Ni2Ir2S5 (nickel iridium sulfide) in P-1 by r2SCAN+rVV10 → mean atomic volume 15.2 Å³ per atom